Calculated properties

HSE06-D3(BJ)//r²SCAN+rVV10 with a CCSD(T) cluster correction gives the reaction O-Si(SiCl3)Cl(OH)* + H2O → O-Si(SiCl3)(OH)2* + HCl (co-reactant's ligand exchange; following O-H* + Si2Cl6 → O-Si(SiCl3)Cl2* + HCl and then O-Si(SiCl3)Cl2* + H2O → O-Si(SiCl3)Cl(OH)* + HCl; the grafted Si is bonded to one O of the surface; SiCl3 = trichlorosilyl) on α-cristobalite SiO2(101) with 4.9 single silanols per nm² (1.63 nm² cell) (remark: r2SCAN+rVV10 missed its lab check on barriers; a higher saddle may lie on the way; a lower path may exist) a barrier height ΔE‡ referenced to the adsorbed reactant state of 1.43 eV, a barrier height measured from the separated reactants of 0.68 eV and an activation barrier for the reverse reaction, starting from the adsorbed products of 1.05 eV.